Simulation summary

When electrons as charge carriers in K₃LiNa₂O₆Te [Cc, #9] is calculated with HSE06+SOC, the highest power factor over relaxation time (300 K) is 2.8 ×10¹⁰ W/(m K² s), the highest power factor over relaxation time (600 K) is 7.7 ×10¹⁰ W/(m K² s) and the highest power factor over relaxation time (900 K) is 14 ×10¹⁰ W/(m K² s).
When electrons in Sr2SnS3 [Immm] is calculated with HSE06+SOC, the highest power factor over relaxation time (with a coefficient of at least 100 microvolt per K, 300 K) is 26 ×10¹⁰ W/(m K² s).
We ran r2SCAN+SOC on electrons in Li3NdSb2 [P-3m1] (remark: The undoped crystal's own electrons and holes change the coefficient by 10 μV/K or more up to 10²⁰ per cm³ at 300 K, up to 10²⁰ at 600 K and up to 10²⁰ at 900 K, and the second set's often at heavier doping and lower temperature too. Those values hang on the overlap, and on giving electrons and holes the same relaxation time. r2SCAN can close a real gap. In the DFT code and without spin-orbit coupling, HSE06 gives these bands a gap of 0.07 eV) and found that its highest power factor over relaxation time (with a coefficient of at least 100 microvolt per K, 600 K) is 22 ×10¹⁰ W/(m K² s).
We ran HSE06+SOC on electrons as charge carriers in K₄N₆O₁₂Ru [R3̄, #148] (remark: The electrons are so heavy that they may hop rather than move in bands, which the calculation assumes) and found that its highest power factor over relaxation time (300 K) is 6.3 ×10¹⁰ W/(m K² s), its highest power factor over relaxation time (600 K) is 6.3 ×10¹⁰ W/(m K² s) and its highest power factor over relaxation time (900 K) is 5.0 ×10¹⁰ W/(m K² s).